Simulation summary

- Ti2Si3C5 in R3m, -0.8% uniaxial strain along [1-100]: r²SCAN strain energy 0.811 meV atom⁻¹, uniaxial normal stress (compression negative) -2.744 GPa
- cochromite (cobalt chromite), -2.4% biaxial strain in the (001) plane, other dimensions held: MACE-MPA-0 (machine-learned potential) strain energy 15.89 meV atom⁻¹, ⟨σ∥⟩ (tension positive) -10.51 GPa
- B8N7P in Pm, -0.8% uniaxial strain along [010]: GFN1-xTB (tight binding) strain energy 0.953 meV atom⁻¹, uniaxial normal stress (compression negative) -5.726 GPa
- YNbO4 in P2/c, +1.5% biaxial strain in the (010) plane, other dimensions held: PET-OMat-S+D3(BJ) (machine-learned potential) strain energy 6.837 meV atom⁻¹, ⟨σ∥⟩ (tension positive) 5.688 GPa
- ordered KTa0.5Nb0.5O3 in P4/mmm, +2% biaxial strain in the (001) plane: PBEsol strain energy 13.71 meV atom⁻¹, ⟨σ∥⟩ (tension positive) 8.628 GPa
- N4Ti2VZr in P2/m, -1% biaxial strain in the (010) plane: PET-OMat-S (machine-learned potential) strain energy 3.180 meV atom⁻¹, ⟨σ∥⟩ (tension positive) -5.068 GPa
- LiNO3 in R-3c, +0.75% uniaxial strain along [11-20]: PBEsol strain energy 0.039 meV atom⁻¹, uniaxial normal stress (compression negative) 0.672 GPa
- ordered W0.6Mo0.4 in C2/m, +0.8% biaxial strain in the (001) plane: PET-OMat-S (machine-learned potential) strain energy 3.139 meV atom⁻¹, ⟨σ∥⟩ (tension positive) 3.891 GPa
- Al5Ga3N8 in P-4, -2.4% biaxial strain in the (100) plane: PET-OMat-S (machine-learned potential) strain energy 11.72 meV atom⁻¹, ⟨σ∥⟩ (tension positive) -7.295 GPa
- Cu7InO4 in C2/m, +0.75% biaxial strain in the (001) plane: PBE strain energy 0.052 meV atom⁻¹, ⟨σ∥⟩ (tension positive) 0.273 GPa
- Ni2SiTeY2 in R3m, -3% biaxial strain in the (0001) plane, other dimensions held: LDA strain energy 29.30 meV atom⁻¹, ⟨σ∥⟩ (tension positive) -8.840 GPa
- ordered Hf0.5Zr0.5O2 in P-4m2, -3% biaxial strain in the (001) plane: RPBE strain energy 36.27 meV atom⁻¹, ⟨σ∥⟩ (tension positive) -16.89 GPa